Task: estimate the PBEsol+D3(BJ) result for TlSiO3 in No. 162.
Answer: density of electronic states g(E) within roughly 0.2 eV on either side of the Fermi level 0.044 states/eV per atom

Task: estimate the WC result for Y2Au2Zn in No. 65.
Answer: density of electronic states g(E) within roughly 0.2 eV on either side of the Fermi level 0.779 states/eV per atom

Q: What does hybrid DFT (HSE06) give for Ge2SiC in No. 25 ((001) in-plane biaxial strain of -1.5%)?
A: The density of electronic states g(E) within roughly 0.2 eV on either side of the Fermi level is 0.204 states/eV per atom and the mean Fermi velocity ⟨vF⟩ is 10.04 10⁵ m/s.

Task: estimate the AM05 result for Al5N2As3 in No. 8.
Answer: density of electronic states g(E) within roughly 0.2 eV on either side of the Fermi level 0.047 states/eV per atom

Q: What does DFT-PBEsol give for WTi2C3 in No. 8 (at the lattice parameters of WMo2C3)?
A: The density of electronic states g(E) within roughly 0.2 eV on either side of the Fermi level is 0.670 states/eV per atom, the intraband plasma frequency ωp (isotropic average) is 2.873 eV and the bulk resistivity × MFP, directional mean is 13.98 10⁻¹⁶ Ω m².

Task: estimate the hybrid DFT (HSE06) result for ordered Sn0.25Si0.25Ge0.5 in No. 6 (+1% axial strain in the [010] direction).
Answer: density of electronic states g(E) within roughly 0.2 eV on either side of the Fermi level 0.011 states/eV per atom, strain energy per atom 0.886 meV atom⁻¹ and σ (uniaxial, tension positive) 1.132 GPa

Task: estimate the DFT-PBEsol result for CuMnSb in P4/nmm.
Answer: density of electronic states g(E) within roughly 0.2 eV on either side of the Fermi level 0.646 states/eV per atom, spin polarization ratio near the Fermi energy 37.21 % and maximum atom-resolved spin moment 1.966 Bohr magnetons
When CuMnSb (cubic, F-43m) is measured, the ordered moment is 3.9 μB (for Mn, 4.2 K).

Task: estimate the MS2 result for InBSb2 in No. 21.
Answer: density of electronic states g(E) within roughly 0.2 eV on either side of the Fermi level 0.471 states/eV per atom and mean Fermi velocity ⟨vF⟩ 7.839 10⁵ m/s

Q: What does DFT-PBEsol give for Zn7P in Fm-3m (on the lattice of Cu7P)?
A: The density of electronic states g(E) within roughly 0.2 eV on either side of the Fermi level is 0.260 states/eV per atom.

Q: What does DFT-PBEsol give for Zr4InGeN2 in P-6m2?
A: The density of electronic states g(E) within roughly 0.2 eV on either side of the Fermi level is 0.424 states/eV per atom, the Hill-averaged shear modulus GH is 81.67 GPa, the polycrystalline Young's modulus (Hill) is 208.4 GPa, the c11 is 245.8 GPa, the c12 is 87.34 GPa and the c13 is 122.1 GPa.

Task: estimate the DFT (r2SCAN) result for MgScIrCu in No. 216.
Answer: density of electronic states g(E) within roughly 0.2 eV on either side of the Fermi level 0.506 states/eV per atom, mean Fermi velocity ⟨vF⟩ 5.378 10⁵ m/s, intraband plasma frequency ωp (isotropic average) 5.501 eV and bulk resistivity × MFP, directional mean 10.74 10⁻¹⁶ Ω m²

Q: What does M06-SX give for MgYPdAu in F-43m?
A: The density of electronic states g(E) within roughly 0.2 eV on either side of the Fermi level is 0.515 states/eV per atom and the mean Fermi velocity ⟨vF⟩ is 8.388 10⁵ m/s.

Task: estimate the hybrid DFT (HSE06) result for Ti3Ru4Pt in Pmmm.
Answer: density of electronic states g(E) within roughly 0.2 eV on either side of the Fermi level 0.447 states/eV per atom

Q: What does LAK give for LaAg2Al2 in No. 139 (at 1.5 gigapascals)?
A: The density of electronic states g(E) within roughly 0.2 eV on either side of the Fermi level is 0.540 states/eV per atom.

Q: What does hybrid DFT (HSE06) give for LaScCu2 in No. 225?
A: The density of electronic states g(E) within roughly 0.2 eV on either side of the Fermi level is 0.556 states/eV per atom.

Q: What does DFT-PBEsol give for BaOsO3 in No. 221 (at 16 gigapascals)?
A: The density of electronic states g(E) within roughly 0.2 eV on either side of the Fermi level is 0.757 states/eV per atom.